DFT results

[r2SCAN] SiC (F-43m), O on C's site at the extrinsic stacking fault on (111), charge 0: Q_Bader(O), site nearest the fault plane = -1.70 e, nearest-neighbor distance of O on the site nearest the fault plane = 1.674 Å, net atomic charge of O from Bader analysis, far from the fault = -1.72 e, distance between O and its closest neighboring atom, far from the fault = 1.879 Å, relaxation volume far from the fault = 0.4 Å3
[r2SCAN] monoclinic ZrO2 (P2_1/c), vacancy-Ge pair (V_O–Ge_Zr), 0 charge state, on the oxygen site with 3 zirconium neighbors between 2.05 and 2.16 Å: Bader charge of one O atom 2.1 Å from the defect center = -1.31 e, Bader charge of one O atom 2.3 Å from the defect center = -1.31 e, Bader charge of one Zr atom 2.6 Å from the defect center = 2.62 e, Bader charge of one O atom 2.7 Å from the defect center = -1.31 e, Bader charge of one O atom 2.8 Å from the defect center = -1.30 e, Bader charge of one O atom 2.9 Å from the defect center = -1.34 e